DFT results

Within PBEsol+DMFT, Cu replacing Sn (CuSn) in 2H-SnS2 (substituted fraction x = 1/9) is found to have a largest lasting moment of a d shell in the paramagnet of 0.032 μB and a largest instantaneous moment of a d shell of 0.408 μB.

Within HSE06, Re replacing Cu (ReCu) in triclinic CuWO4 (substituted fraction x = 1/4) (remark: not the ground state) is found to have a calculated gap between filled and empty levels of 0.960 eV and a net spin moment of the cell of 4 μB.

Within SCAN+rVV10, ScAuAg (space group P4/mmm) is found to have a density of states within about 0.2 eV of the Fermi level of 0.327 states/eV per atom.

Within HSE06, TaIr5 (space group Cmmm) is found to have a calculated band gap of 0.00 eV.